Simulation summary

## Cu3GeTa2NbO11 in #15, temperature: 400
HSE06 results
isotopically pure mean κL at 400 K (HSE06, BTE): 1.95 W/(m K)
4-phonon scattering normalised by total scattering for heat-transporting modes at 400 K (phonon Boltzmann equation, HSE06 hybrid DFT): 26.8 %
mean free path above which phonons carry half of the heat at 400 K (Boltzmann transport, HSE06): 5.4 nm